## Pm-3m BaZrO3(110) on Pnma BaCeO3(001)
r2SCAN+rVV10 results
work of separation W_sep: 2.64 J/m2
shortest film–substrate distance: 2.09 Å
interface dipole (ID): 0.355 eV

## ZrAl3 (001) deposited on CdF2 (111)
r2SCAN+rVV10 results
remark: this method failed a lab check: work of separation
work of separation W_sep: 1.42 J/m2

## MgSiN2 (010) deposited on cubic C (110)
r2SCAN+rVV10 results
shortest film–substrate distance: 1.44 Å

## In0.25Ga0.75As0.6875Sb0.3125–Al0.625Ga0.375As0.25Sb0.75 heterointerface on a (001) InP substrate
HSE06 + spin-orbit coupling results
conduction-band edge of Al0.625Ga0.375As0.25Sb0.75 above that of In0.25Ga0.75As0.6875Sb0.3125: 0.709 eV
valence-band edge of In0.25Ga0.75As0.6875Sb0.3125 above that of Al0.625Ga0.375As0.25Sb0.75: -0.0566 eV
calculated band gap E_g of In0.25Ga0.75As0.6875Sb0.3125: 0.550 eV
calculated band gap E_g of Al0.625Ga0.375As0.25Sb0.75: 1.20 eV

## cubic NbZr3N (space group Pm-3m, no. 221), partner: Mg(0001), face: (1 1 1)
r²SCAN results
work of adhesion at the interface with Mg(0001) calculated with the r2SCAN functional: 2.51 J/m2
r2SCAN wetting ratio with Mg(0001): 2.06

## ZnSe (111)A/Bi2Se3 (0001)
r2SCAN+rVV10 with HSE06 band edges results
valence-band edge of ZnSe above that of Bi2Se3: 0.672 eV
conduction-band edge of ZnSe above that of Bi2Se3: 2.79 eV

## hexagonal Al4Pt2Ho3 (space group P-62m, no. 189)
GGA-PBEsol results
remark: 4f moments left out
magnetic moment per atom: 0.0 μB per atom

## Fm-3m Pt(100) on P63/mmc ScTe(10-10)
r2SCAN+rVV10 results
work of separation W_sep: 2.50 J/m2
shortest film–substrate distance: 2.50 Å
ΔΦ (Pt relative to ScTe): 2.29 eV

## Fm-3m Ar(100) on P4/mbm KAlF4(001)
r2SCAN+rVV10 results
work of separation W_sep: 0.109 J/m2
shortest film–substrate distance: 3.82 Å
interface dipole (ID): 0.00196 eV

## c-BN (100) deposited on Ba3SiO5 (001)
r2SCAN+rVV10 results
work of separation W_sep: 2.47 J/m2
shortest film–substrate distance: 1.43 Å
interface dipole (ID): 5.78 eV

## trigonal ZnSiTeO6 (space group P312, no. 149)
r²SCAN results
calculated E_g^dir: 3.55 eV

## MgF2 (100)/MgWO4 (010)
r2SCAN+rVV10 with HSE06 band edges results
valence-band edge of MgF2 above that of MgWO4: -2.40 eV
conduction-band edge of MgF2 above that of MgWO4: 2.42 eV